Calculated properties

Q: What does r2SCAN+rVV10 give for a free-standing (001) slab of polar orthorhombic (Pca21) HfO2 with 6 cation layers (polar axis c, 1×2 cell, with 2 × (OH⁻ added on the positive face and H⁺ added on the negative face), doped with 1 Al for Hf and 1 F for O per 52 Å² cell, dopants in the middle layers) (remark: not checked against measurements; sensitive to the arrangement of H; the k-mesh can miss a band edge)?
A: The ionisation energy (polarization's positive face) is 6.96 eV, the ionisation energy (polarization's negative face) is 5.85 eV, the electron affinity (polarization's positive face) is 2.75 eV, the electron affinity (polarization's negative face) is 1.64 eV and the calculated band gap (counting any surface states) is 4.2 eV.